First-principles data

When the initial uptake of MoO2Cl2 after the inhibitor butanal (100 Pa; a full layer wherever it stays) on bare C54-TiSi2(001) substrate against an amorphous HfO2 substrate with 6.7 × 10¹⁴ OH/cm² (p_precursor = 10 Pa) is calculated with transition-state theory on r²SCAN+rVV10 (no better than guessing on published processes) (remark: this method missed its lab check on sticking probabilities; first steps on ideal surfaces, not a film's selectivity; one patch of a glass that a learned potential made; the slab has a lower form; this approach missed its lab check on selectivity; uptake on HfO2 is rough), the log10 of the uptake rate on TiSi2(001) over that on HfO2 (250 °C) is 0.0.